According to DFT-LDA, Al,Sc-codoped polar orthorhombic (Pca2_1) Hf0.5Zr0.5O2 with Al on 6.25% and Sc on 6.25% of the cation sites and compensating vacancies on 3.12% of the O sites (stress-free, one quasi-random Hf14Zr14Al2Sc2O62 cell, uniform polarization reversal through the tetragonal structure) (remark: the same calculation in r2SCAN+rVV10 missed its lab check; a more distorted form of the stress-free polar phase is lower; probably an upper bound; real films switch at far lower fields) has a homogeneous-switching coercive field from the path's steepest slope, forward of 15.9 MV/cm and an Ec,int from the path's maximum slope, backward direction of 11.8 MV/cm.